- Pt2Si3 [P63/mmc]: MN15-L density of states within about 0.4 eV of the Fermi energy 0.232 states/eV per atom
- CuHfGeSi [P4/nmm]: HSE density of states within about 0.4 eV of the Fermi energy 0.255 states/eV per atom
- Rh2NiInB [P2/m], Se substituting for B, 1 in 6: EV93 density of states within about 0.4 eV of the Fermi energy 0.500 states/eV per atom
- Sn2In5 [C2/m]: GGA-PBEsol density of states within about 0.4 eV of the Fermi energy 0.483 states/eV per atom